We ran DFT-r2SCAN on strontium titanium oxide (SrTiO3) (P21/m) (temp. 300 K) and found that its heat-carrier mean free path (median) is 20 nm, its median phonon group velocity (heat-carrying modes) is 3.1 km/s and its median τ_ph (heat carriers) is 6.6 ps.
We ran r2SCAN + spin-orbit coupling on hole transport in double perovskite Sr2YSbO6 (remark: The holes are so heavy that they may hop rather than move in bands, which the calculation assumes) and found that its thermopower at 900 K for a doping level of 1e+18 cm⁻³ is 914 μV/K, its thermopower at 900 K for a doping level of 1e+19 cm⁻³ is 716 μV/K, its thermopower at 900 K for a doping level of 1e+20 cm⁻³ is 517 μV/K and its thermopower at 900 K for a doping level of 1e+21 cm⁻³ is 320 μV/K.
We ran r2SCAN+U on CsMnF4 (P4/n) and found that its root-mean-square displacement of cesium along the c axis at 298 K is 0.167 angstrom, its rms displacement of Cs perpendicular to c at 298 K is 0.131 angstrom, its root-mean-square displacement of manganese along the c axis at 298 K is 0.096 angstrom, its rms displacement of Mn perpendicular to c at 298 K is 0.088 angstrom, its root-mean-square displacement of fluorine along the c axis at 298 K is 0.145 angstrom and its rms displacement of F perpendicular to c at 298 K is 0.147 angstrom.
When Ti3B2 (P4/mbm) is calculated with DFT-r2SCAN, the root-mean-square displacement of titanium along the c axis at 298 K is 0.061 angstrom, the rms displacement of Ti perpendicular to c at 298 K is 0.059 angstrom, the root-mean-square displacement of boron along the c axis at 298 K is 0.072 angstrom and the rms displacement of B perpendicular to c at 298 K is 0.068 angstrom.